Task: estimate the PBEsol result for Ru2NiCo [R-3m].
Answer: formation energy from the elements 0.17 eV atom⁻¹

Q: What does PBEsol give for AuCu3-type ThSn3?
A: The formation energy from the elements is -0.52 eV atom⁻¹.

Q: What does LDA give for ZrMoN2 [P-3m1] (remark: doubtful)?
A: The formation energy from the elements is -1.27 eV atom⁻¹.

Q: What does MACE-MPA-0 (machine-learned potential) give for MnFe2Pd3Ni6 [Pm]?
A: The formation energy from the elements is -0.08 eV atom⁻¹.